Calculated properties

According to DFT-HSE06, disodium tetrafluoroberyllate in Ama2 has a computed electronic band gap of 9.06 eV. According to r²SCAN+rVV10, K3Bi2ScS6 in P-3m1 has a net magnetic moment μ of 0.00 μB per atom. At the TASK level, YHf3O3N3 in R-3 shows a computed electronic band gap of 2.83 eV. At the DFT-r2SCAN level, antifluorite dilithium sulfide in Fm-3m shows an energy of the next band above the CBM at the same k-point, relative to the CBM of 3.84 eV, a minimum splitting between the top two valence bands near the VBM of 0.00 eV, a lowest hole effective mass in any crystal direction of 1.17 m₀, a largest principal effective mass of holes of 1.17 m₀, a depth of the highest opposite-spin valence state below the valence band maximum of 0.00 eV and a VB1–VB2 splitting at the VBM of 0.00 eV.